- pristine NiAl(110), reaction Ru(EtCp)2 → C14H17Ru* + H* (by C-H scission; Ru(EtCp)2 = bis(ethylcyclopentadienyl)ruthenium), cell footprint 0.92 nm²: r²SCAN+rVV10 (remark: crowded by its periodic images) Bader charge of the reacting Ni atom at the transition state -1.17 e, Bader charge of the reacting C atom at the transition state -0.41 e, Bader charge of the reacting H atom at the transition state -0.12 e
- bare (010) surface plane of NiSi (Pnma indexing, shortest cell edge along b), reaction Hf(NMe2)4 → C8H23HfN4* + H* (by C-H scission; Hf(NMe2)4 = tetrakis(dimethylamido)hafnium) at a full inhibitor layer of butanethiol (bound by BuSH → C4H9S* + H*; 4.4 per nm²), less one molecule per cell,, cell footprint 1.13 nm²: r²SCAN+rVV10 (remark: the inhibitors move aside, over an unknown barrier; the reference layer relaxed to a lower form; the slab has a lower form) Bader charge of the reacting Ni atom at the transition state -0.30 e, Bader charge of the reacting Si atom at the transition state 0.42 e, Bader charge of the reacting C atom at the transition state 0.46 e, Bader charge of the reacting H atom at the transition state -0.22 e